Computed values

Q: What does dielectric-dependent PBE0 give for amorphous Si0.6B0.4O1.8 on monolayer WS2 (remark: a learned potential made the glass; this method failed its lab check)?
A: The calculated energy gap of the insulator is 10.394 eV.

Task: estimate the dielectric-dependent PBE0 result for amorphous Sc0.8Y0.2O1.5 on InGaAs2 (remark: a learned potential made the glass; this method failed its lab check).
Answer: calculated energy gap of the insulator 5.955 eV

Task: estimate the dielectric-dependent PBE0 result for amorphous Ti0.7Nb0.3O2.15 on GaAs (remark: a learned potential made the glass; this method failed its lab check).
Answer: calculated energy gap of the insulator 5.046 eV

Q: What does dielectric-dependent PBE0 give for a Ti₀.₇Hf₀.₃O₁.₄₅N₀.₃₆/InGaSb₂ stack (remark: a learned potential made the glass; this method failed its lab check)?
A: The calculated energy gap of the insulator is 3.723 eV.

Task: estimate the dielectric-dependent PBE0 result for a SmTaO₄/4H-SiC stack (remark: a learned potential made the glass; 4f levels left out).
Answer: calculated energy gap of the insulator 5.752 eV

Task: estimate the dielectric-dependent PBE0 result for amorphous P0.7Hf0.3O2.35 on 4H-SiC (remark: a learned potential made the glass).
Answer: calculated energy gap of the insulator 8.908 eV

Q: What does dielectric-dependent PBE0 give for a Sc₀.₇Zr₀.₃O₁.₆₅/Si stack (remark: a learned potential made the glass; this method failed its lab check)?
A: The calculated energy gap of the insulator is 5.825 eV.

Task: estimate the dielectric-dependent PBE0 result for a LuO₁.₀₉N₀.₂₇/4H-SiC stack (remark: a learned potential made the glass).
Answer: calculated energy gap of the insulator 3.771 eV

Task: estimate the dielectric-dependent PBE0 result for a Hf₀.₆Al₀.₄O₁.₈/GaSb stack (remark: a learned potential made the glass; this method failed its lab check).
Answer: calculated energy gap of the insulator 6.581 eV

Task: estimate the dielectric-dependent PBE0 result for amorphous Zn0.9Y0.1O0.64N0.27 on GaN (remark: a learned potential made the glass).
Answer: calculated energy gap of the insulator 2.248 eV

Q: What does dielectric-dependent PBE0 give for a LaPO₄/GaN stack (remark: a learned potential made the glass)?
A: The calculated energy gap of the insulator is 7.495 eV.

Q: What does dielectric-dependent PBE0 give for amorphous Zr0.6Ge0.4O2 on 4H-SiC (remark: a learned potential made the glass)?
A: The calculated energy gap of the insulator is 6.122 eV.

Task: estimate the dielectric-dependent PBE0 result for amorphous B0.8Ba0.2O1.4 on monolayer WSe2 (remark: a learned potential made the glass; this method failed its lab check).
Answer: calculated energy gap of the insulator 8.386 eV

Task: estimate the dielectric-dependent PBE0 result for an Y₀.₆Si₀.₄O₁.₇/GaN stack (remark: a learned potential made the glass).
Answer: calculated energy gap of the insulator 6.907 eV

Q: What does dielectric-dependent PBE0 give for a Ca₂La₂O₅/GaN stack (remark: a learned potential made the glass)?
A: The calculated energy gap of the insulator is 5.056 eV.

Q: What does dielectric-dependent PBE0 give for a B₀.₇Sc₀.₃O₀.₉₁N₀.₃₉/GaN stack (remark: a learned potential made the glass)?
A: The calculated energy gap of the insulator is 6.181 eV.

Task: estimate the dielectric-dependent PBE0 result for a Ho₀.₇Ga₀.₃O₁.₅/4H-SiC stack (remark: a learned potential made the glass; 4f levels left out).
Answer: calculated energy gap of the insulator 5.369 eV

Task: estimate the dielectric-dependent PBE0 result for an Al₀.₉B₀.₁O₁.₅/Si stack (remark: a learned potential made the glass; this method failed its lab check).
Answer: calculated energy gap of the insulator 7.367 eV

Task: estimate the dielectric-dependent PBE0 result for amorphous Lu0.7Zr0.3O1.65 on monolayer MoSe2 (remark: a learned potential made the glass; this method failed its lab check).
Answer: calculated energy gap of the insulator 5.824 eV

Q: What does dielectric-dependent PBE0 give for an Al₀.₈B₀.₂O₁.₅/4H-SiC stack (remark: a learned potential made the glass)?
A: The calculated energy gap of the insulator is 7.681 eV.

Q: What does dielectric-dependent PBE0 give for a GaO₁.₂₉N₀.₁₄/GaAs stack (remark: a learned potential made the glass; this method failed its lab check)?
A: The calculated energy gap of the insulator is 4.288 eV.

Q: What does dielectric-dependent PBE0 give for amorphous Si0.7Ga0.3O1.85 on GaN (remark: a learned potential made the glass)?
A: The calculated energy gap of the insulator is 8.057 eV.

Task: estimate the dielectric-dependent PBE0 result for a Sc₀.₉B₀.₁O₁.₅/4H-SiC stack (remark: a learned potential made the glass).
Answer: calculated energy gap of the insulator 6.050 eV

Task: estimate the dielectric-dependent PBE0 result for a Sc₀.₆Zr₀.₄O₁.₇/MoS₂ monolayer stack (remark: a learned potential made the glass; this method failed its lab check).
Answer: calculated energy gap of the insulator 5.636 eV

Q: What does dielectric-dependent PBE0 give for a Sn₀.₆Ta₀.₄O₂.₂/4H-SiC stack (remark: a learned potential made the glass)?
A: The calculated energy gap of the insulator is 4.433 eV.

Q: What does dielectric-dependent PBE0 give for amorphous Al0.8Ca0.2O1.2N0.13 on GaN (remark: a learned potential made the glass)?
A: The calculated energy gap of the insulator is 6.132 eV.

Q: What does dielectric-dependent PBE0 give for amorphous Mg0.9Ge0.1O0.67N0.29 on 4H-SiC (remark: a learned potential made the glass)?
A: The calculated energy gap of the insulator is 3.730 eV.

Q: What does dielectric-dependent PBE0 give for amorphous Si0.8Ca0.2O1.8 on 4H-SiC (remark: a learned potential made the glass)?
A: The calculated energy gap of the insulator is 8.372 eV.

Task: estimate the dielectric-dependent PBE0 result for amorphous Hf2Ta2O9 on monolayer MoS2 (remark: a learned potential made the glass; this method failed its lab check).
Answer: calculated energy gap of the insulator 5.878 eV

Q: What does dielectric-dependent PBE0 give for a Hf₀.₈La₀.₂O₁.₉/Si₃Ge stack (remark: a learned potential made the glass; this method failed its lab check)?
A: The calculated energy gap of the insulator is 6.225 eV.

Q: What does dielectric-dependent PBE0 give for a SiₓGe₁₋ₓO₂ (x = 0.9)/InGaAs₂ stack (remark: a learned potential made the glass; this method failed its lab check)?
A: The calculated energy gap of the insulator is 9.244 eV.

Q: What does dielectric-dependent PBE0 give for amorphous Sc0.7Ga0.3O1.5 on Si (remark: a learned potential made the glass; this method failed its lab check)?
A: The calculated energy gap of the insulator is 5.710 eV.